Computed values

compound, space group, case, theory, result
MnCoFe2, P4/mmm, 2 + 2 superlattice, PBEsol+DMFT, largest lasting moment of a d shell in the paramagnet 2.212 μB; largest instantaneous moment of a d shell 2.589 μB
CSeTa2Te, -, "freestanding sheet, two layers, parallel, Te over C", r2SCAN+D3(BJ), density of states within about 0.2 eV of the Fermi level 0.187 states/eV per atom; binding energy of the two layers 0.492 J/m²
Al2GaHfTiW, "Cm, No. 8", 1 + 1 superlattice, rMS-RPBEl, volume 17 Å³/atom
Ba2HgSn, "P4/mmm, No. 123", -, hybrid DFT (HSE06), calculated band gap 0.0 eV